Calculated properties

r²SCAN run on underdense amorphous InGaZnO₄ of density 5.24 g/cm³, O atom (neighbours Zn at 1.94 Å (which has 4 O), In at 2.09 Å (5 O), Zn at 2.10 Å (4 O), In at 2.23 Å (5 O); 2.66 Å from the defect) at interstitial H (charge 0; as H on metal; nearest metals Zn at 1.8 Å, Ga at 3.1 Å, Zn at 3.2 Å, In at 3.2 Å and In at 3.3 Å) (remark: a learned potential made the glass; this form is never the stable one in HSE06) finished: spin-up minus spin-down s-electron count in the atomic PAW sphere = 0.002 electrons, p-orbital spin population in the atom's PAW sphere = 0.047 electrons